First-principles data

Crystal	Symmetry	System	Theory	Remark	Result
NiB	C2/c, No. 15	-	r²SCAN+rVV10	-	DOS within ~0.4 eV of EF 0.451 states/eV per atom
La₄Ni₃Sb₈	Fmm2, No. 42	neutral nickel-site vacancy (site 1 of 2), 30-atom cell	PBEsol	-	DOS within ~0.4 eV of EF 0.595 states/eV per atom
Hf₂CrSi₂	P4/mbm, No. 127	neutral hafnium-site vacancy, 30-atom cell	r2SCAN	-	DOS within ~0.4 eV of EF 0.597 states/eV per atom; spin polarisation of the electronic states near the Fermi level -10.26 %; total magnetization of the cell 12.12 Bohr magnetons; maximum site-projected spin moment 2.760 Bohr magnetons
TaPt₄Zn₃	P4/mmm, No. 123	-	optB88-vdW	-	DOS within ~0.4 eV of EF 0.352 states/eV per atom
Y₂Ru₃Ni	R3̄m, No. 166	-	PBEsol	-	DOS within ~0.4 eV of EF 0.870 states/eV per atom
Mg₃Zr₄	P6₃/m, No. 176	neutral magnesium-site vacancy, 28-atom cell	HSE06	-	DOS within ~0.4 eV of EF 0.702 states/eV per atom
Bi₃Se₃O	P6₃/m, No. 176	neutral bismuth-site vacancy, 28-atom cell	HSEsol	doubtful	DOS within ~0.4 eV of EF 0.154 states/eV per atom
Cu₂GeS₃	Imm2, No. 44	-	PBEsol	-	DOS within ~0.4 eV of EF 0.138 states/eV per atom
ordered ScSe₀.₂₅S₀.₇₅	Cmmm, No. 65	bromine dopant on a sulfur site (site 1 of 2), 1 in 12	SOGGA	-	DOS within ~0.4 eV of EF 0.552 states/eV per atom
Mg8Au3Bi2	Cmmm	-	PBEsol	-	DOS within ~0.4 eV of EF 0.271 states/eV per atom
Ti4WAl2C3	R3m	-	TM	-	DOS within ~0.4 eV of EF 0.344 states/eV per atom
BaNi4Ga6	P-6m2	neutral H interstitial, 33-atom cell	TM	-	DOS within ~0.4 eV of EF 0.408 states/eV per atom